Computed values

| Formula | Symmetry | Functional | Shear modulus (VRH average) [GPa] | Young's modulus (Voigt–Reuss–Hill average) [GPa] | Energy relative to the R3m phase [meV per atom] |
|---|---|---|---|---|---|
| bismuth antimonide | Fm-3m | LDA | 28.34 | 73.71 | 27.70 |